NO adsorbed on amorphous SiO2 with 4.1 OH per nm² (coverage 0.69 per nm², intact) was studied in rev-vdW-DF2//r2SCAN+rVV10 (remark: the same calculation in r2SCAN+rVV10 missed its lab check; one small patch, and a learned potential made the glass; the surface is metastable, as it has a lower form), where its E_slab+ads − E_slab − E_ads,free equals -0.27 eV.